We ran G₀W₀@r²SCAN + r²SCAN relaxation energies on Ru in an interstitial position (Ru_i) in TiZrPb2O6 (R3m) (remark: a lower state may be missing; less sure for a partly filled d or f shell; the host's gap is unsure; not converged with the cell's size; not checked against measurements) and found that its transition level above valence band (+2/+1) is 2.34 eV and its transition level above valence band (+1/0) is 2.67 eV.